Relaxed structures from a DFT study of the gas-phase ligand exchange ZrCl4 + Al(N(CH3)2)3 → Zr(N(CH3)2)Cl3 + Al(N(CH3)2)2Cl

They can include metastable forms and fragments. Learned potentials proposed many of the starting structures.

The products' complex (1 Al, 6 C, 4 Cl, 18 H, 3 N and 1 Zr atoms, singlet), relaxed in ωB97X-D3(BJ):
33
pbc="F F F"
Zr 2.411 -0.104 1.05
Cl 2.767 -1.811 2.651
Cl 1.034 -0.12 -2.669
Cl 2.948 1.632 2.567
Cl 4.12 -0.231 -0.516
Al -0.024 -0.019 -0.822
C -2.779 0.148 0.074
H -3.387 1.074 0.009
H -2.31 0.139 1.068
H -3.488 -0.704 0.042
N -1.8 0.072 -0.99
C -2.446 0.082 -2.292
H -3.041 1.004 -2.443
H -3.139 -0.776 -2.408
H -1.705 0.025 -3.101
C 1.245 -2.582 -0.391
H 0.427 -3.111 -0.91
H 1.712 -3.274 0.328
H 1.987 -2.29 -1.145
N 0.725 -1.39 0.311
C -0.244 -1.822 1.338
H -0.533 -0.982 1.987
H -1.159 -2.22 0.87
H 0.201 -2.596 1.98
C -0.047 1.894 1.249
H 0.477 2.646 1.857
H -0.917 2.363 0.76
H -0.421 1.119 1.934
N 0.869 1.317 0.246
C 1.509 2.415 -0.509
H 0.749 3 -1.055
H 2.046 3.087 0.178
H 2.215 2.013 -1.247

An intermediate (1 Al, 6 C, 4 Cl, 18 H, 3 N and 1 Zr atoms, singlet), relaxed in ωB97X-D3(BJ):
33
pbc="F F F"
Zr -0.605 1.009 -2.362
Cl -1.131 3.284 -2.692
Cl -2.654 -0.037 -2.825
Cl 0.621 0.582 -4.33
Cl 1.678 1.687 -1.084
Al 0.529 0.224 0.176
C 1.546 -1.428 -1.938
H 1.999 -2.205 -1.298
H 2.277 -0.629 -2.097
H 1.32 -1.881 -2.916
N 0.308 -0.909 -1.317
C -0.594 -2.062 -1.132
H -1.533 -1.773 -0.653
H -0.111 -2.83 -0.503
H -0.845 -2.516 -2.104
C -0.991 2.617 0.482
H -1.023 2.615 1.586
H -0.077 3.126 0.158
H -1.851 3.197 0.114
N -1.048 1.233 -0.039
C -2.317 0.649 0.437
H -2.436 -0.389 0.116
H -2.367 0.677 1.54
H -3.174 1.217 0.039
C 0.621 0.183 3.018
H 0.22 -0.606 3.684
H -0.18 0.922 2.865
H 1.441 0.69 3.564
N 1.066 -0.366 1.752
C 2.109 -1.361 1.909
H 1.765 -2.222 2.514
H 2.428 -1.754 0.93
H 3.008 -0.946 2.405
